compound; space group; system; method; remark; result
1 ML H(fcc)/Ru(0001); -; "C atom (in C7H20NSi, which has no bond to the surface; bonded to 3 H and Si; C-Si 1.87 Å) of reacted SiMe3(NEt2) (turned into C7H20NSi (with H from the slab, with no bond to the surface)), surface concentration Γ = 0.99 nm⁻²"; PBEsol ΔSCF on r2SCAN+rVV10 geometries; "not checked against measurements; other products may be lower; a charge-transfer final state, so the main line may lie higher"; core-level C 1s binding-energy shift (relative to C bonded to 3 H and Si in gaseous SiMe3(NEt2), after adding the adsorbate-free surface's work function) 1.60 eV
InBr2⁻ formation by electron attachment to gas-phase InBr3 with loss of a neutral bromine atom; -; -; CCSD(T)//ωB97X-D3(BJ); not checked against measurements; thermochemical threshold E_th(0 K) -0.22 eV
Mo(100) slab, initially bare, with S surface coverage of 7.6 atoms per square nanometre; -; removal of one surface atom as Mo(g), 0.79 nm² surface cell; rev-vdW-DF2//r2SCAN+rVV10; "not checked against measurements; an upper bound; r2SCAN+rVV10's magnetism here may be an artefact"; ΔE_rem (minimum over sites found, any ligands supplied by the surface) 6.71 eV
Cl substituting for Mo at the coincidence interface of tetragonal MoSi2(110) with Ta-terminated WC-type TaN(0001); -; substituting on the most compressed Mo site, one solute atom per 0.71 nm², matched at 4:9 surface cells, rotated by 0.1°, TaN strained by 2.8% and 2.5%; r2SCAN; "not checked against measurements; an idealized interface, with no sites tried inside the TaN"; segregation energy from substitutional solution in the MoSi2 bulk (negative when the solute is bound) -0.48 eV
Nb5Ga3 intermetallic; I4/mcm; after r2SCAN structural relaxation; r2SCAN with spin–orbit coupling + Boltzmann transport with a constant mean free path; "the same calculation in r2SCAN missed its lab check; may not be converged; so anisotropic that a polycrystal's value can lie far from the mean"; "apparent carrier density 1/(e·abs(⟨R_H⟩)) at 295 K 7.85 ×10²² cm⁻³; μ_H/λ at 295 K (mean free path λ in nm) 0.354 cm²/Vs"
amorphous Ga-Zn mixed oxide with a molar Ga-to-Zn ratio of 1:2; -; "O atom (bonded to 3 Zn; 2.55 Å from the defect) at an O vacancy (charge 0; the missing O was bonded to 1 Ga and 3 Zn; nearest metals Zn at 1.5 Å, Ga at 1.7 Å, Zn at 2.0 Å, Zn at 3.1 Å and Zn at 3.2 Å)"; r2SCAN; "not checked against measurements; a learned potential made the glass; with the core hole its sign may differ"; "initial-state contribution to the O 1s binding energy shift from the average over O atoms in the defect-free film -0.56 eV; initial-state ΔBE(O 1s) vs. the same atom without the defect -0.03 eV"
hydroxylated monoclinic ZrO2(-111), with 4.5 bridging OH per nm²; -; reaction O-H* + HfCp(OMe)3 → O-Hf(C5H5)(OMe)2* + MeOH (HfCp(OMe)3 = (cyclopentadienyl)trimethoxohafnium), 1.33 nm² cell; r2SCAN+rVV10; "this method missed its lab check on barriers; a lower path may exist; includes a rearrangement of the surface"; activation barrier from the adsorbed state 1.10 eV
gaseous SeO(OH); -; name: hydroxooxoselenium; ωB97M-V//ωB97X-D3(BJ); -; "proportion of Se 4p character in the extra electron's orbital in the optimised anion structure 50 %; proportion of O 2p character in the extra electron's orbital in the optimised anion structure 46 %; excess-electron orbital RMS radius (optimised anion) 1.6 Å"
zinc-blende GeSi; -; barium-for-silicon substitution; r2SCAN with HSE06 band edges; "a charge may not be stable; not converged with the cell's size"; "(1−/2−) CTL above the VBM 1.00 eV; (1−/2−) CTL below the CBM 0.09 eV"
HfZrO4; Pc; vacancy of Hf, polar orthorhombic phase, Hf and Zr in alternate (001) planes, charge -1, spin 1/2, about C1 symmetry, nucleus: Zr with 7 O at 2.02 to 2.42 Å, 2.42 Å from the atom with the most spin; DD-PBE0 on HSE06 geometries; the state is in doubt; "quadrupolar coupling constant of ⁹¹Zr -53.6 MHz; Voronoi atomic spin population ρ 0.001 electrons"
initially bare InP(110), after adsorbing 8.2 HF per nm²; -; 1.47 nm² cell; r2SCAN+rVV10; a rebuilt layer, which a real surface needn't reach; "avg. Bader partial charge prior to modification, surface P binding 2 added H -0.82 e; mean Bader charge of surface P bonded to 2 added H, after modification 0.77 e; average initial length of the P–In back bonds left unbroken by the modification, for surface P atoms that bond to 2 added H 2.509 Å; mean bond distance from surface P carrying 2 added H to its back-bonded In neighbors, intact bonds, after modification 2.544 Å"
bare Co(0001) surface; -; "surface Co atom (bonded to 9 Co, and to Ga of the adsorbate; level with the adsorbate-free surface's top heavy atom; one of 3 alike) beside reacted GaMe3 (split into CH3Ga (on Co) and 2 × CH3 (on Co)), surface concentration Γ = 1.19 nm⁻²"; r2SCAN on r2SCAN+rVV10 geometries; other products may be lower; "ground-state Bader charge of Co -0.13 e; Bader atomic charge q(Co) in the core-hole final state, hole charge counted -0.20 e; ground-state spin moment localized on Co 1.70 μB; Co local magnetic moment (spin part, with core hole) 0.38 μB"
polar o-Hf0.5Zr0.5O2 with 6.25% of the cations replaced by Y and 1.56% of the O sites left vacant as compensation; -; (001) film with ε_xx = ε_yy = -3% in the film plane, one quasirandom Hf15Zr15Y2O63 supercell, monodomain, index 1 for the long axis, index 3 for the polarization direction relative to fluorite; r2SCAN; "not checked against measurements; functionals disagree widely"; d33,eff of a clamped film along the film normal -0.95 pm/V
gas-phase abstraction Rh(acac)(cod) + OH → Rh(cyclo[CH2CH2CHCHCH2CHCHCH])(acac) + H2O; -; acac: acetylacetonate, cod: 1,5-cyclooctadiene; ωB97X-D3(BJ); -; "length of the first reactant's carbon–hydrogen bond undergoing reaction 1.11 Å; Mayer bond index for the C-H bond that reacts in the first reactant 0.94; Hirshfeld charge q_Rh in reactant 1 0.34 e; Hirshfeld (stockholder) charge on the carbon atom at the site of reaction in the first reactant -0.07 e"
Si3N4/Al0.25Ga0.75N structure with polar interfaces; -; "Al atom (bonded to 4 N at 1.89 to 1.91 Å; 5.8 Å into the Al0.25Ga0.75N from the interface at the metal face (0001) of Al0.25Ga0.75N) in a stack"; HSE06 ΔSCF; "atoms' shifts narrowly missed their lab check; one small model of the interface; the frozen core made Al's shifts 12% off in test molecules"; Al 2p binding energy shift relative to the average inside the Al0.25Ga0.75N layer -0.01 eV
aluminum nitride AlN; -; carbon-for-nitrogen substitution next to an aluminum vacancy, lowest formation energy configuration for each q; DD-r2SCAN; "the pair may not be bound; not checked against measurements"; "lowest principal elastic dipole moment at charge -3 and E_F = E_v (positive sign: defect expands the lattice) -8.2 eV; median eigenvalue of P_ij for q = -3 and E_F = E_v (positive = lattice expansion) 23.7 eV; maximum eigenvalue of the elastic dipole tensor P_ij for q = -3 and E_F = E_VBM (positive = expansive) 28.7 eV"
gas-phase reaction e + NbO(NH2) → Nb(NH2) + O⁺ + 2e; -; -; ωB97M-V//ωB97X-D3(BJ); not checked against measurements; thermochemical threshold E_th(0 K) 20.99 eV
gas-phase dissociation of the weakly bound complex CHFClBr⁻ into CHClBr and F⁻; -; -; ωB97M-V//ωB97X-D3(BJ); not checked against measurements; energy change on dissociation at 0 K 2.33 eV
amorphous SiN:H network in which H makes up 20% of the atoms (Si44N62H26 cell); -; one Ar atom, in the transition state at the diffusion bottleneck of one model cell, within a ring of 7 silicon and 7 nitrogen atoms, centred 1.72 Å from the nearest atom of the undistorted glass, with a closest contact of 2.33 Å between Ar and H; r2SCAN+rVV10; "the glass is a bond-switching model; bonds of the glass change"; "Bader charge on Ar -0.06 e; max. atomic displ. (host atoms) 1.25 Å; strain energy E_strain of the host glass 1.35 eV"
amorphous In-Ga-Zn oxide (In:Ga:Zn = 3:1:2); -; "In atom (neighbours O at 2.09, 2.12, 2.19, 2.19, 2.25 and 2.29 Å; nearest metal Ga at 2.77 Å; 2.64 Å from the defect) at interstitial H (charge 0; as H on metal; nearest metals Zn at 1.7 Å, In at 2.6 Å, In at 2.7 Å, Zn at 3.0 Å and Ga at 3.0 Å)"; LAK on r2SCAN geometries; "a learned potential made the glass; the structure isn't a minimum in HSE06; the isotropic part lacks core polarization; this form is never the stable one in HSE06"; "A_iso(¹¹⁵In) -73.2 MHz; ¹¹⁵In A-tensor principal value (smallest by absolute value) -70.9 MHz; ¹¹⁵In HFCC (intermediate-magnitude principal component) -72.2 MHz; principal value of A(¹¹⁵In) with the largest magnitude -76.5 MHz"
beta-Si3N4; P63/m; titanium-for-silicon substitution, charge state q = 0; HSE06; its small supercell probably lowers the symmetry; "titanium–nitrogen distance for the 4 closest nitrogen neighbors 1.87 Å; radial force constant k_r between Ti and each of its 4 nearest N neighbours 16.8 eV/Å²"
amorphous In-Zn mixed oxide with a molar In-to-Zn ratio of 1:3; -; O atom (bonded to 1 In and 3 Zn at 1.94 to 2.15 Å), defect-free, melt-quenched sample 4; HSE06 on r2SCAN geometries; "such values missed their lab check; a learned potential made the glass"; ¹⁷O NMR quadrupolar coupling parameter C_Q -2.64 MHz
[Au(SO4)(H2O)3]⁺ cation in water; -; "square planar, singlet, ligand bound by 1 sulfuryl O; ligand, in any protonation state: sulfate"; ωB97M-V/SMD//B3LYP-D4 with 12 explicit outer waters; -; Σq_IAO(outer H2O) 0.70 e
surface decomposition of CH2NH* to CH2N* + H* on the Si termination of TaSi2(10-12); -; -; harmonic transition-state theory on rev-vdW-DF2; "this method missed its lab check on barriers; the surface itself rearranges"; "log₁₀ of the forward rate constant k_f (s⁻¹) at 200 °C 5.4; log₁₀ of the forward rate constant k_f (s⁻¹) at 300 °C 6.8; log₁₀ of the forward rate constant k_f (s⁻¹) at 400 °C 7.8; log10 of the backward rate constant in site⁻¹ s⁻¹ at 300 °C and unit coverages 3.3; log10 of the reaction probability per gas-surface collision at 300 °C 0.0"
O interstitial in amorphous Ga2O3; -; site that forms a peroxide in charge state 0, with O–Ga bond lengths of 1.93 and 1.96 Å for one O and 2.03 and 2.12 Å for the other, E_F at the CBM, referenced to ½O2; HSE06 (relaxed in HSE06); "a learned potential made the glass; not checked against measurements, and a related check on crystals missed; one site in one model"; "formation energy in charge state 0 1.30 eV; formation energy in charge state -2 -2.28 eV"
H2S on unpassivated TiC(100); -; molecular adsorption, coverage 0.82 nm⁻²; vdW-DF2; at best metastable, as a reacted form is lower in r2SCAN+rVV10; shortest S_ads–Ti_surf bond distance 2.86 Å
amorphous InWO_x with In/W = 14/1 (atomic ratio); -; -; r2SCAN; "a learned potential made the glass; not checked against measurements"; "P(CN = 5) for W 17 %; P(CN = 6) for W 79 %; P(CN = 7) for W 4 %"
a-InGaZnO4 model prepared by cooling at 3 K/ps; -; "O atom (bonded to 1 In and 2 Ga; 3.05 Å from the defect) at an O vacancy holding one H (charge -1; as H on metal; the missing O was bonded to 1 In, 1 Ga and 1 Zn; nearest metals In at 1.7 Å, Ga at 1.8 Å, Zn at 2.1 Å, Zn at 2.8 Å and Ga at 3.1 Å)"; LAK on r2SCAN geometries; "such values missed their lab check; a learned potential made the glass; metals trap two of the electrons, and in HSE06 such forms are almost never as stable as charge +1"; ¹⁷O NMR quadrupolar coupling parameter C_Q 4.60 MHz
bare Mo(110) versus methylated amorphous SiO2 (a model of SiOCH), with 2.8 Si-CH3 and 1.4 OH per nm²; -; "initial uptake of MoCl5 after the inhibitor butylphosphonic acid (100 Pa; a layer with a one-molecule gap in each cell wherever it stays, which leaves SiOCH with none), precursor at 10 Pa"; transition-state theory on optB88-vdW//r2SCAN+rVV10 (no better than guessing on published processes); "r2SCAN+rVV10 missed its lab check on sticking probabilities; first steps on ideal surfaces, not a film's selectivity; one patch of a glass that a learned potential made; the slab may have a lower form; this approach missed its lab check on selectivity"; log10 of the ratio of the uptake rate on Mo(110) to that on SiOCH at 250 °C 2.3
L12 NbRu3; Pm-3m; -; TASK; not checked against measurements; "A_FS (sum of spin-up and spin-down) 63.2 Å⁻²; Fermi velocity averaged over the Fermi surface 6.87 ×10⁵ m/s; g(E_F), electronic density of states per atom at the Fermi level 0.960 states/(eV atom)"
gaseous SbCl2⁺; -; singlet, cation of: antimony dichloride; ωB97X-D3(BJ); -; energy of zero-point vibrations 0.066 eV
gas-phase dissociation Mo(CO)2(CNMe) → Mo(CO)(CNMe) + CO; -; CNMe: methyl isocyanide; B2GP-PLYP-D3(BJ)//ωB97X-D3(BJ); "not checked against measurements; a ground state's spin is unsure"; bond dissociation energy at 0 K 2.79 eV